TaWS4 (P2/m) / PBE+D3(BJ) / mean bond length between the W site and its 6 nearest neighbours 2.429 angstrom
Ta$_2$W$_3$CN$_4$ (Cm) / PBEsol / mean bond length between the W site and its 6 nearest neighbours 2.192 angstrom
ordered WS$_{1.25}$Te$_{0.75}$ (Pm) / PBE+D3(BJ) / mean bond length between the W site and its 6 nearest neighbours 2.530 angstrom
WHf$_2$SiO$_8$ (Pm) / r²SCAN / mean bond length between the W site and its 6 nearest neighbours 2.050 angstrom
HfTaWC3 (C2/c) / PBE / mean bond length between the W site and its 6 nearest neighbours 2.234 angstrom
WTi$_2$ZrN$_4$ (P2/m) / PBEsol / mean bond length between the W site and its 6 nearest neighbours 2.190 angstrom
NbWTiVO8 (Cm) / LDA / mean bond length between the W site and its 6 nearest neighbours 1.960 angstrom
HfWNb2N4 (P2/m) / LDA / mean bond length between the W site and its 6 nearest neighbours 2.166 angstrom